DFT results

At the HSE06 on r2SCAN geometries level, a Zn atom (bonded to 5 O at 1.94 to 2.40 Å) in InGaZnO4 in the amorphous phase (defect-free, melt-quenched sample 1) (remark: such values missed their lab check; a learned potential made the glass) shows a quadrupole coupling C_Q of ⁶⁷Zn of -17.5 MHz.